Simulation summary

L12 Ga₃Lu, partner: Mg(0001) by r2SCAN → work of adhesion at the interface with Mg(0001) calculated with the r2SCAN functional 1.47 J/m2
NTi₃ [R-3m], partner: Mg(0001) by r2SCAN → work of adhesion at the interface with Mg(0001) calculated with the r2SCAN functional 2.74 J/m2
Al₃IrNi₂Y₃ [P-62m], partner: Mg(0001) by r2SCAN → work of adhesion at the interface with Mg(0001) calculated with the r2SCAN functional 1.82 J/m2
Hf2TaN [R-3m], partner: Mg(0001), face: (0 0 1) by r2SCAN → work of adhesion at the interface with Mg(0001) calculated with the r2SCAN functional 2.82 J/m2, r2SCAN wetting ratio with Mg(0001) 2.31
B₅BeZr₃ [Cmcm], partner: Mg(0001) by r2SCAN → work of adhesion at the interface with Mg(0001) calculated with the r2SCAN functional 3.64 J/m2, r2SCAN wetting ratio with Mg(0001) 2.98
B₆Sc₂Y [P6/mmm], partner: Mg(0001) by r2SCAN → work of adhesion at the interface with Mg(0001) calculated with the r2SCAN functional 1.24 J/m2, r2SCAN wetting ratio with Mg(0001) 1.01, r2SCAN interface energy with Mg(0001) 2.06 J/m2
B₂OSc₂ [P6₃/mmc] by r2SCAN → work of adhesion at the interface with Mg(0001) calculated with the r2SCAN functional 1.99 J/m2, r2SCAN wetting ratio with Mg(0001) 1.63
Ir₂Mg₂Ti [I4/mmm], partner: Mg(0001) by r2SCAN → work of adhesion at the interface with Mg(0001) calculated with the r2SCAN functional 0.87 J/m2, r2SCAN wetting ratio with Mg(0001) 0.71, r2SCAN interface energy with Mg(0001) 0.39 J/m2